First-principles data

EAM (force field) predicts that the Ti2TaMo3 (11-20) surface (space group P3m1) (9.1 Å thick film) has a surface energy per unit area of 1.90 J/m^2. GGA-PBEsol predicts that the CdSn3Se4 (10-10) surface (space group R-3m) (4.8 Å thick film) (remark: doubtful: the cells may differ in a second way, such as a distortion that only some of them made, so their differences needn't come from the stated change) has a surface energy per unit area of 0.30 J/m^2. SG4 predicts that the (001) surface of Ti3Rh2Pt2 (space group C2/m) (12.6 Å film) has a surface energy per unit area of 2.36 J/m^2. HSE06 hybrid DFT predicts that the TiMo2 (11-20) surface (space group P-3m1) (8.8 Å thick film) (remark: doubtful: it includes the strain energy of another functional's geometry) has a surface energy per unit area of 2.76 J/m^2.